{"compound": "Ti8Si5Ge3", "space_group": "P2/m, #10", "method": "DFT-PBEsol", "shortest bond length from Si to its first coordination sphere [Å]": 2.572, "longest Si bond length in the first coordination shell [Å]": 3.013}
{"compound": "Ge2SiC", "space_group": "Cm, #8", "method": "DFT (r2SCAN)", "shortest bond length from Si to its first coordination sphere [Å]": 1.929, "longest Si bond length in the first coordination shell [Å]": 2.418}